tetragonal RbMnTe₂ (rubidium manganese telluride) (I4̄m2, #119), (100) slab, 4.3 Å film by AM05 (remark: doubtful: it includes the strain energy of another functional's geometry) -> E_surf 0.3 J/m2
rhombohedral ordered Sc₀.₅Al₀.₅N (R3̄m, #166), (112̄0) slab, 4.5 Å film by GGA-PBEsol -> E_surf 3.1 J/m2
half-Heusler PtMgSb, (110) slab, 11.2 Å film by DFT-LDA (remark: doubtful: it includes the strain energy of another functional's geometry) -> E_surf 1.1 J/m2
monoclinic intermetallic RuCoNi (P2₁/m, #11), (010) slab, 6.4 Å film by vdW-DF (remark: doubtful: it includes the strain energy of another functional's geometry) -> E_surf 2.4 J/m2
rhombohedral intermetallic MgAg (R3̄m, #166), (101̄0) slab, 6.0 Å film by PET-MAD-S 1.6 (machine-learned potential) -> E_surf 0.9 J/m2
monoclinic ordered CoGe₀.₅Si₀.₅ (P2₁, #4), (001) slab, 9.1 Å film by PET-OMat-S (machine-learned potential) -> E_surf 1.7 J/m2
cubic NiS (nickel sulfide) (Fm3̄m, #225), (110) slab, 9.9 Å film by PET-OMat-S (machine-learned potential) -> E_surf 0.6 J/m2
WGe2 (I4/mmm), (100) surface, 8.3 Å film by r2SCAN meta-GGA -> E_surf 2.0 J/m2
hexagonal intermetallic CoCu (P6̄m2, #187), (112̄0) slab, 7.4 Å film by GGA-PBEsol -> E_surf 2.3 J/m2
cubic Ni (Fm3̄m, #225), (111) slab, 9.9 Å film by revPBE (remark: doubtful: it includes the strain energy of another functional's geometry) -> E_surf 1.7 J/m2 [experiment: Ni (Fm-3m): mean surface energy 2.28 J/m² (crystal-vapor)]
orthorhombic Al₂GaPAs₂ (Imm2, #44), (010) slab, 6.0 Å film by PET-OMat-S (machine-learned potential) -> E_surf 0.8 J/m2
tetragonal intermetallic PtCu (P4mm, #99), (110) slab, 5.8 Å film by DFT-LDA -> E_surf 2.4 J/m2
L10 FeNi (P4/mmm), (110) surface, 5.2 Å film by GGA-PBE (remark: doubtful: it includes the strain energy of another functional's geometry) -> E_surf 2.4 J/m2
hexagonal GeO₂, (0001) slab, 5.7 Å film by PET-OMAD-S (machine-learned potential) -> E_surf 1.7 J/m2
1T-NiTe2 (P-3m1), (11-20) surface, 9.7 Å film by GGA-PBE -> E_surf 0.5 J/m2
orthorhombic WGeSi (Cmmm, #65), (010) slab, 12.0 Å film by MACE-MPA-0 (machine-learned potential) -> E_surf 1.7 J/m2
monoclinic Nb₅VN₃ (niobium vanadium nitride) (Cm, #8), (010) slab, 13.7 Å film by PET-OMat-S (machine-learned potential) -> E_surf 2.4 J/m2
orthorhombic TiPtSi₂ (titanium platinum silicide) (Pmc2₁, #26), (010) slab, 18.7 Å film by r2SCAN meta-GGA -> E_surf 1.4 J/m2
TiAl2 (I41/amd), (001) surface, 6.0 Å film by PET-MAD-S 1.6 (machine-learned potential) -> E_surf 1.7 J/m2
rhombohedral intermetallic W₄Re (R3̄m, #166), (0001) slab, 9.1 Å film by GGA-PBEsol -> E_surf 3.9 J/m2
TiO2(B) (C2/m), (100) surface, 5.8 Å film by Buckingham (force field) (remark: doubtful) -> E_surf 1.1 J/m2 [experiment: TiO2 (rutile, P42/mnm): mean surface energy 2.2 J/m² (calorimetry)]
ZrHfSi2 (P21/m), (010) surface, 7.5 Å film by PET-OMAD-S (machine-learned potential) -> E_surf 2.0 J/m2
rock-salt ZrN (Fm3̄m, #225), (110) slab, 11.4 Å film by LDA (VWN) (remark: doubtful: it includes the strain energy of another functional's geometry) -> E_surf 3.0 J/m2
FeCo4 (C2/m), (100) surface, 10.7 Å film by SevenNet-0 (machine-learned potential) -> E_surf 2.2 J/m2
trigonal Ga₅AlN₆ (gallium aluminum nitride) (P31m, #157), (101̄0) slab, 4.8 Å film by PBEsol+D3(BJ) (remark: doubtful: it includes the strain energy of another functional's geometry) -> E_surf 2.4 J/m2
β-GaAlO3 (C2/m), (100) surface, 17.7 Å film by GGA-PBEsol (remark: doubtful: it includes the strain energy of another functional's geometry) -> E_surf 1.0 J/m2
rhombohedral ordered In₀.₆Ga₀.₄P₀.₈As₀.₂ (R3m, #160), (112̄0) slab, 8.2 Å film by SevenNet-l3i5 (machine-learned potential) -> E_surf 0.6 J/m2
monoclinic Lu₄S₅O (C2, #5), (100) slab, 4.9 Å film by r2SCAN meta-GGA -> E_surf 0.7 J/m2
zinc-blende ZnS (F4̄3m, #216), (110) slab, 3.8 Å film by PET-MAD-S 1.6 (machine-learned potential) -> E_surf 0.5 J/m2
monoclinic intermetallic NiCu (C2/m, #12), (110) slab, 7.1 Å film by r2SCAN meta-GGA (remark: doubtful: it includes the strain energy of another functional's geometry) -> E_surf 2.2 J/m2
hexagonal intermetallic NaBi₃ (P6₃/mmc, #194), (0001) slab, 8.4 Å film by AM05 -> E_surf 0.3 J/m2
monoclinic TaBiBa₂O₆, (010) slab, 9.1 Å film by GGA-PBE -> E_surf 0.8 J/m2